Calculated properties

| Formula | Symmetry | Functional | Remark | Result |
|---|---|---|---|---|
| CuNi₃O₄ | No. 139 | r2SCAN+U | the magnetic order is undecided | largest local moment 1.66 μB; saturation magnetisation μ_0M_s 0.00 T; absolute DOS spin polarization at E_F 0.00 % |
| FePPd | No. 62 | r2SCAN | - | largest local moment 1.52 μB; saturation magnetisation μ_0M_s 0.00 T; absolute DOS spin polarization at E_F 0.00 %; lowest energy among non-FM spin configurations, referenced to FM -19 meV per magnetic atom |